Simulation summary

h-boron nitride [P6_3/mmc, no. 194], complex of a boron-on-nitrogen antisite and a boron-on-nitrogen antisite (B_N–B_N), at the measured lattice, charge -1, spin 1/2, about Cs symmetry, nucleus: N with 3 B at 1.46 to 1.51 Å, 2.74 Å from the atom with the most spin, mean of 2 alike | PBEsol on HSE06 geometries | ¹⁴N Fermi contact hyperfine constant: 0.00 MHz | dipolar hyperfine coupling T of ¹⁴N (A∥ = A_iso + 2T): 0.51 MHz | ¹⁴N NQCC: 0.00 MHz | spin-up minus spin-down electron count in the atom's Voronoi cell: 0.010 electrons